α-quartz SiO2(0001) with 9.7 geminal silanols per nm², after 9.7 exchanges per nm² of OH for F, one impact of a neutral 50 eV Ar atom, incident along the normal, aimed at a point 0.1 Å from the highest Si atom, on a line that passes 0.91 Å from F 1.3 Å above the top and 0.10 Å from Si at the top, slab at 0 K, at the moment of the greatest force on the projectile
functional: r2SCAN
remark: not checked against measurements; one trajectory, not a mean
potential energy (relative to the slab at rest and the projectile far away): 14.89 eV